Formula & Space group & Theory & ΔE$_f$ [eV per atom] \\
\hline
intermetallic YSc$_4$Pt$_5$ & P4/mmm, tetragonal & r2SCAN meta-GGA & -1.31 \\
titanium niobium molybdenum selenide (Ti$_2$NbMoSe$_8$) & Cm, monoclinic & rVV10 & -0.78 \\